First-principles data

At the r2SCAN on r2SCAN+rVV10 geometries level, one NH3 molecule in amorphous SiO2 of ordinary density, built by bond switching (at one cell's bottleneck, in a ring of 7 Si and 7 O atoms, centred 2.33 Å from the nearest atom of the undisturbed glass, closest contact H to O 1.99 Å) (remark: not checked against measurements; the glass is a bond-switching model) shows a barrier to permeation (highest point of the easiest path through the glass, relative to the free gas) of 0.71 eV and a barrier to diffusion (highest point of the easiest path through the glass, relative to the lowest site) of 1.34 eV.